Simulation summary

Formula  System  Theory  Remark  log₁₀ of the forward reaction rate (s⁻¹) including zero-point energy at 125 °C  log₁₀ of the forward reaction rate (s⁻¹) including zero-point energy at 400 °C  log10 k_r (s⁻¹, ZPE-corrected, T = 125 °C)  log10 k_r (s⁻¹, ZPE-corrected, T = 400 °C)
O vacancy near the interface of SiO₂ on both polar faces of 4H-SiC  3.5 Å into the amorphous SiO2 from interface 1, the Si face, (0001), of 4H-SiC against SiO2, total charge 0, reaction: Si-Si + H2 → Si-H + H-Si  r2SCAN + transition-state theory with a kT/h prefactor  one path at one site in one model; not checked against measurements  -8.9  0.2  -23.5  -8.4
a regular Si-Si bond near the interface of SiO2 on Si(001) (model 3)  1.6 Å into the Si from interface 1, total charge 0, reaction: Si-Si + H2O → Si-OH + H-Si  HISS + transition-state theory with a kT/h prefactor  one path at one site in one model; may include a change elsewhere in the stack; not checked against measurements  -24.5  -9.0  -30.6  -12.6